Simulation summary

Ba$_{3}$GeO$_{5}$ (space group #215) was studied in SevenNet-l3i5 (machine-learned potential), where its shear modulus (Hill average) equals 23.77 GPa, its Young's modulus (Hill average) equals 64.15 GPa, its elastic constant C11 equals 92.29 GPa, its elastic constant C12 equals 60.28 GPa, its elastic constant C44 equals 30.99 GPa and its Poisson's ratio (Hill average) equals 0.349.
Within PET-MAD-S 1.6 (machine-learned potential), silver tetraiodocadmate (Ag$_{2}$CdI$_{4}$) (space group #111) is found to have a shear modulus (Hill average) of 4.86 GPa, a Young's modulus (Hill average) of 13.22 GPa, an elastic constant C11 of 19.17 GPa, an elastic constant C12 of 12.79 GPa, an elastic constant C13 of 14.65 GPa and an elastic constant C33 of 19.40 GPa.
Within HSE06 hybrid DFT, CsRbNa$_{2}$Zr$_{2}$O$_{6}$ (space group #38) is found to have a shear modulus (Hill average) of 20.44 GPa, a Young's modulus (Hill average) of 54.54 GPa, a highest zone-centre vibration of the computed cell of 721.4 cm⁻¹, a Poisson's ratio (Hill average) of 0.334, a longitudinal speed of sound in a polycrystal of 4.353 km/s and a transverse speed of sound in a polycrystal of 2.173 km/s.
Within HSE12, BaZnSi (space group #187) is found to have a shear modulus (Hill average) of 35.32 GPa, a Young's modulus (Hill average) of 84.72 GPa, an elastic constant C11 of 108.7 GPa, an elastic constant C12 of 25.83 GPa, an elastic constant C13 of 17.68 GPa and an elastic constant C33 of 86.59 GPa.
Within MACE-MPA-0+D3(BJ) (machine-learned potential), KZn4P2As (space group P4/mmm) is found to have a shear modulus (Hill average) of 16.34 GPa, a Young's modulus (Hill average) of 44.01 GPa, an elastic constant C11 of 95.87 GPa, an elastic constant C12 of 22.34 GPa, an elastic constant C13 of 30.63 GPa and an elastic constant C33 of 74.13 GPa.
Within DFT (PBEsol), Cs$_{2}$TlGaSe$_{6}$ (space group #8) is found to have a shear modulus (Hill average) of 6.34 GPa, a Young's modulus (Hill average) of 16.84 GPa, a Poisson's ratio (Hill average) of 0.329, a longitudinal speed of sound in a polycrystal of 2.183 km/s, a transverse speed of sound in a polycrystal of 1.101 km/s and an elastic Debye temperature of 115.5 K.
BaLaPd$_{2}$ (space group #123) was studied in PET-MAD-S 1.6 (machine-learned potential), where its shear modulus (Hill average) equals 13.51 GPa, its Young's modulus (Hill average) equals 37.06 GPa, its elastic constant C11 equals 77.33 GPa, its elastic constant C12 equals 40.10 GPa, its elastic constant C13 equals 27.35 GPa and its elastic constant C33 equals 87.16 GPa.
Within MACE-MPA-0 (machine-learned potential), Ta$_{10}$VMo (space group #139) is found to have a shear modulus (Hill average) of 41.52 GPa, a Young's modulus (Hill average) of 116.8 GPa, a highest zone-centre vibration of the computed cell of 183.4 cm⁻¹, an energy of mixing from Ta5V and Ta5Mo in the P4/mmm structure of 2.654 meV/atom, a Poisson's ratio (Hill average) of 0.406 and a longitudinal speed of sound in a polycrystal of 4.139 km/s.
Within MACE-MPA-0+D3(BJ) (machine-learned potential), In2Si4O11 (space group P-1) is found to have a shear modulus (Hill average) of 27.48 GPa, a Young's modulus (Hill average) of 73.44 GPa and a Poisson's ratio (Hill average) of 0.336.
Ge$_{2}$Bi$_{2}$S$_{5}$ (space group #164) was studied in rVV10, where its shear modulus (Hill average) equals 27.24 GPa, its Young's modulus (Hill average) equals 67.66 GPa, its elastic constant C11 equals 99.50 GPa, its elastic constant C12 equals 26.94 GPa and its elastic constant C13 equals 25.55 GPa.
ZnCd3Te3Se (space group R3m) was studied in PET-OMAD-S (machine-learned potential), where its shear modulus (Hill average) equals 15.59 GPa, its Young's modulus (Hill average) equals 41.84 GPa, its elastic constant C11 equals 68.92 GPa, its elastic constant C12 equals 34.70 GPa, its elastic constant C13 equals 28.99 GPa and its elastic constant C33 equals 73.71 GPa.
CsLiPbF6 (space group P312) was studied in DFT (PBEsol), where its shear modulus (Hill average) equals 9.45 GPa, its Young's modulus (Hill average) equals 24.89 GPa, its elastic constant C11 equals 38.56 GPa, its elastic constant C12 equals 18.47 GPa and its elastic constant C13 equals 14.46 GPa.
W2IrRh (space group Cmmm) was studied in PET-MAD-S 1.6 (machine-learned potential), where its shear modulus (Hill average) equals 135.2 GPa, its Young's modulus (Hill average) equals 348.0 GPa, its Poisson's ratio (Hill average) equals 0.287, its longitudinal speed of sound in a polycrystal equals 4.934 km/s, its transverse speed of sound in a polycrystal equals 2.699 km/s and its elastic Debye temperature equals 364.8 K.
Within PET-OMAD-S (machine-learned potential), aluminum orthoniobate (AlNbO$_{4}$) (space group #18) is found to have a shear modulus (Hill average) of 100.5 GPa, a Young's modulus (Hill average) of 259.1 GPa, a Poisson's ratio (Hill average) of 0.289, a longitudinal speed of sound in a polycrystal of 8.229 km/s, a transverse speed of sound in a polycrystal of 4.479 km/s and an elastic Debye temperature of 686.8 K.
Within SevenNet-l3i5 (machine-learned potential), KB$_{2}$SbO$_{6}$ (space group #148) is found to have a shear modulus (Hill average) of 33.97 GPa, a Young's modulus (Hill average) of 84.79 GPa, an elastic constant C11 of 180.3 GPa, an elastic constant C12 of 35.99 GPa, an elastic constant C13 of 31.13 GPa and an elastic constant C33 of 47.89 GPa.
Zr$_{2}$TiAu (space group #123) was studied in EAM (force field), where its shear modulus (Hill average) equals 27.15 GPa, its Young's modulus (Hill average) equals 75.58 GPa, its elastic constant C11 equals 166.1 GPa, its elastic constant C12 equals 78.10 GPa, its elastic constant C13 equals 109.0 GPa and its elastic constant C33 equals 125.9 GPa.